First-principles data

H-covered 4H-SiC(000-1) face (H:C = 1:1 in the top layer) after 12.2 H per nm² are replaced by I, reaction H(surface) + HI(g) → I(surface) + H2(g), in-plane supercell area: 0.98 nm2 / rev-vdW-DF2//r2SCAN+rVV10 (remark: r2SCAN+rVV10 missed its lab check on metals; a rebuilt layer, which a real surface needn't reach; on the hexagonally stacked one of this polytype's two terraces) / mean reaction energy (from zero up to this coverage): 1.58 eV / mean reaction energy (from 9.2 per nm² up to this coverage): 1.71 eV
O adsorbed at 21.7 per nm² on H-terminated Ge(111) (one H on each top Ge), reaction H2O(g) → O(surface) + H2(g), in-plane supercell area: 1.25 nm2 / rev-vdW-DF2//r2SCAN+rVV10 (remark: r2SCAN+rVV10 missed its lab check on metals; a rebuilt layer, which a real surface needn't reach) / mean reaction energy (from zero up to this coverage): -0.09 eV
NH2/NH-terminated β-Si3N4(10-10) (4.5/4.5 per nm²) after swapping 0.8 NH2 per nm² for Cl, reaction NH2(surface) + HCl(g) → Cl(surface) + NH3(g), in-plane supercell area: 1.32 nm2 / r2SCAN+rVV10 (remark: not checked against measurements) / mean reaction energy (from zero up to this coverage): -0.37 eV